{"compound": "Ca2NiNb2O8", "space_group": "C2/c, no. 15", "method": "HSE", "size of the largest magnetic moment inside any nickel atomic sphere [Bohr magnetons]": 1.74}
{"compound": "CsCoRuCl6", "space_group": "C2, no. 5", "method": "HSE", "size of the largest magnetic moment inside any cobalt atomic sphere [Bohr magnetons]": 2.68, "size of the largest magnetic moment inside any ruthenium atomic sphere [Bohr magnetons]": 0.75}
{"compound": "Zn2NiSeO6", "space_group": "C2/c, no. 15", "method": "HSE", "size of the largest magnetic moment inside any nickel atomic sphere [Bohr magnetons]": 1.70}
{"compound": "LiMn3Ti2O10", "space_group": "P1, no. 1", "method": "HSE", "size of the largest magnetic moment inside any manganese atomic sphere [Bohr magnetons]": 3.30}
{"compound": "Ba3CaFe2O9", "space_group": "P6_3/mmc, no. 194", "method": "HSE", "size of the largest magnetic moment inside any iron atomic sphere [Bohr magnetons]": 2.56}
{"compound": "C8H14CuO12", "space_group": "P2_1, no. 4", "method": "HSE", "size of the largest magnetic moment inside any copper atomic sphere [Bohr magnetons]": 0.78}
{"compound": "SrFeSn(PO4)3", "space_group": "R-3", "method": "HSE", "size of the largest magnetic moment inside any iron atomic sphere [Bohr magnetons]": 4.12}
{"compound": "Rb2Ni3InF12", "space_group": "R-3m, no. 166", "method": "HSE", "size of the largest magnetic moment inside any nickel atomic sphere [Bohr magnetons]": 1.53}